OH-terminated amorphous Ta2O5 (4.7 OH nm⁻²), reaction C5H7O2* + H* → Hacac at a full inhibitor layer of acetylacetone (enol) (bound by Hacac + OH* → C5H7O2* + H2O; 3.1 per nm²), A = 1.27 nm² per cell
functional: transition-state theory on ωB97M-V//r2SCAN+rVV10
remark: r2SCAN+rVV10 missed its lab check on layers' densities and losses; a higher saddle may lie on the way; one patch of a glass that a learned potential made; other bonds change too; the slab has a lower form
Arrhenius activation energy of the forward reaction at 250 °C: 1.33 eV
log10 of the forward rate constant in s⁻¹ at 250 °C: 0.5
common logarithm of the rate coefficient for the reverse process (per second) at 250 °C: 12.8

gas-phase dissociation AlMe2(iBu) → AlMe(iBu) + CH3
functional: PBE0-D3(BJ)//ωB97X-D3(BJ)
remark: not checked against measurements
BDE at 0 K: 3.36 eV

clean GaAs(001)-c(4×4)α, reaction Al(CH3)3(g) → Al(CH3)2* + CH3* (dissociative adsorption; Al(CH3)2 goes to the As atom and CH3 to the Ga atom) at the two atoms of one dimer (bare Ga and bare As), the dimer is the middle one of its block, 1.28 nm² cell
functional: RPBE//r2SCAN+rVV10
remark: not checked against measurements
binding energy before reaction (negative if bound): 0.05 eV
overall reaction energy, from the separated reactants to the product: -0.25 eV

TiHNCl* decomposition to TiHCl* + N* on the mixed N–Ti termination of TiN(100)
functional: r2SCAN+rVV10//rev-vdW-DF2
remark: the same calculation in rev-vdW-DF2 missed its lab check
forward barrier Ea,fwd, referenced to the adsorbed reactant: 3.11 eV

AlN(10-10), with one OH on each top Al and one H on each top N, after adsorbing 4.3 HCl per nm², reaction HCl(g) → HCl(surface, split or whole), surface area of 0.93 nm² per cell
functional: rev-vdW-DF2//r2SCAN+rVV10
remark: not checked against measurements; a rebuilt layer, which a real surface needn't reach; the starting surface has a lower form
average reaction energy from zero to this coverage: -1.08 eV
average reaction energy from 2.2 per nm² to this coverage: -1.12 eV

dual cation-doped m-ZrO2 (P21/c) with Al on 3.12% and Gd on 3.12% of cation sites and charge-compensating vacancies on 1.56% of O sites, fully relaxed Zr30AlGdO63 supercell, one special quasi-random structure
functional: DFT-PBEsol
orientationally averaged static dielectric constant, clamped cell: 20.8
lowest principal clamped static permittivity ε^S: 17.6
intermediate principal static dielectric constant at constant strain: 21.9
highest principal static relative permittivity at constant strain: 22.9

Br⁻ production by DEA to gas-phase TeO2Br2 with TeO2Br as the neutral fragment
functional: ωB97M-V//ωB97X-D3(BJ)
remark: not checked against measurements
thermochemical threshold Eth(0 K): -1.61 eV

polar o-phase (Pca21) HfO2 (111) film with 5 layers of metal ions and vacuum on both sides, bare slab, in-plane cell relaxed, areas taken before relaxation, polar axis [001]
functional: one-shot HSE06 on r2SCAN+rVV10 orbitals and geometries
remark: this method missed its lab check; the k-mesh can miss a band edge
bulk-referenced IP on the positive side of the polarization: 6.93 eV
ionization energy from the bulk VBM at the negative polar surface: 9.33 eV

gas-phase dissociative ionization e⁻ + GaMe(NH2)2 → Ga(NH2)2 + CH3⁺ + 2 e⁻
functional: PBE0-D3(BJ)//ωB97X-D3(BJ)
remark: not checked against measurements
thermochemical threshold Eth(0 K): 13.25 eV

the gas-phase dissociative ionization e⁻ + MoMeF → MoMe + F⁺ + 2 e⁻
functional: PBE0-D3(BJ)//ωB97X-D3(BJ)
remark: not checked against measurements
thermochemical threshold Eth(0 K): 22.46 eV

gas-phase dissociation InMe2(NEtMe)⁻ → InMe(NEtMe)⁻ + CH3
functional: ωB97M-V//ωB97X-D3(BJ)
remark: not checked against measurements
ΔE of dissociation at 0 K: 1.47 eV

(10-14) facet of MgCl2, reaction Mg(CH3)* + Cl* + CH4(g) → Mg(CH3)2* + HCl(g) at a top Mg atom (originally bonded to 5 Cl), surface area of 1.56 nm² per cell
functional: RPBE//r2SCAN+rVV10
remark: not checked against measurements
reaction energy for uptake of the ligand: 2.81 eV

(0001) face of beta-Si3N4 bearing 6.0 fluorine atoms and 6.0 NH groups per square nanometer, etch step (*N)2(*NH)SiF + HF(g) + NH3(g) → (*N)2SiF2···*NH2 + NH3(g) (HF adding across the Si-N back bond (to *NH), with NH3 as the proton's relay), simulation cell of 1.50 nm²
functional: r2SCAN+rVV10
change in perpendicular dipole moment per cell from the starting surface to the end of the step (positive towards the vacuum, any evolved gas removed): -0.17 e Å

Pt (platinum), monovacancy (V_{Pt})
functional: DFT-PBEsol
remark: this method missed its lab check
trace of the relaxation volume tensor: -6.6 Å³
biaxial strain coefficient of the formation energy, (111) plane, tensile strain positive: 93 meV/%
dE_f/dε (uniaxial stress ∥ [100], tensile ε > 0): 21 meV/%

Al vacancy on Ca-terminated I4/mmm Al4Ca(001), bulk-terminated, minimum-surface-energy termination
functional: RPBE
remark: the same calculation in r2SCAN missed its lab check on pure metals' adatoms; uses lower magnetic states in which it wasn't relaxed; this ideal face wouldn't be stable in equilibrium
migration barrier: 2.06 eV
Q (E_f + Em) for the stoichiometric crystal at 300 °C: 3.07 eV

the gas-phase dissociative electron attachment e⁻ + AsFBr2 → AsBr2 + F⁻
functional: ωB97M-V//ωB97X-D3(BJ)
remark: not checked against measurements
thermochemical threshold Eth(0 K): 1.08 eV